Computed values

r²SCAN run on cubic yttrium sesquioxide in Ia-3, oxygen self-interstitial paired with silicon replacing yttrium, charge -1, C1 symmetry, atom: the defect's O, with 1 Si, 3 Y and 6 O as neighbours finished: maximum eigenvalue of the atom's 3×3 on-site Hessian block (all other atoms frozen) = 38.0 eV/Å², on-site force constant along the intermediate principal axis (all other atoms fixed) = 14.4 eV/Å², on-site force constant along the softest direction (all other atoms fixed) = 12.6 eV/Å²
r²SCAN run on 4H-carborundum, sulfur replacing carbon paired with phosphorus replacing silicon, 4H polytype, charge +1, Cs symmetry, atom: the defect's P, with 3 C and 3 Si as neighbours finished: maximum eigenvalue of the atom's 3×3 on-site Hessian block (all other atoms frozen) = 32.4 eV/Å², on-site force constant along the intermediate principal axis (all other atoms fixed) = 31.9 eV/Å², on-site force constant along the softest direction (all other atoms fixed) = 15.3 eV/Å²
r²SCAN run on MgO (magnesium monoxide) in Fm-3m, nitrogen replacing oxygen paired with boron replacing magnesium, charge -2, C4v symmetry, atom: the defect's B, with 1 N, 4 O and 7 Mg as neighbours finished: maximum eigenvalue of the atom's 3×3 on-site Hessian block (all other atoms frozen) = 41.1 eV/Å², on-site force constant along the intermediate principal axis (all other atoms fixed) = 9.12 eV/Å², on-site force constant along the softest direction (all other atoms fixed) = 9.06 eV/Å²
r²SCAN run on zinc-blende gallium monoarsenide, hydrogen at an interstitial site paired with boron replacing gallium, charge +1, Cs symmetry, atom: the defect's H, with 1 As and 1 Ga as neighbours (remark: the structure may be metastable in r2SCAN) finished: maximum eigenvalue of the atom's 3×3 on-site Hessian block (all other atoms frozen) = 14.9 eV/Å², on-site force constant along the intermediate principal axis (all other atoms fixed) = 1.19 eV/Å², on-site force constant along the softest direction (all other atoms fixed) = 0.59 eV/Å², H − D isotopic difference in harmonic zero-point vibrational energy (ZPVE) = 53 meV
r²SCAN run on wurtzite GaN in P63mc, Al on Ga's site next to Si on Ga's site, charge +1, Cs symmetry, atom: the defect's Al, with 4 N as neighbours (remark: further local modes may be missing) finished: maximum eigenvalue of the atom's 3×3 on-site Hessian block (all other atoms frozen) = 22.6 eV/Å², on-site force constant along the intermediate principal axis (all other atoms fixed) = 21.0 eV/Å², on-site force constant along the softest direction (all other atoms fixed) = 18.5 eV/Å²
r²SCAN run on HfO2 in Pca21, N on O's site next to Sc on Hf's site, charge +3, at a 3-fold site of O, C1 symmetry, atom: the defect's N, with 2 O, 1 Sc and 1 Hf as neighbours finished: maximum eigenvalue of the atom's 3×3 on-site Hessian block (all other atoms frozen) = 43.2 eV/Å², on-site force constant along the intermediate principal axis (all other atoms fixed) = 26.8 eV/Å², on-site force constant along the softest direction (all other atoms fixed) = 9.15 eV/Å²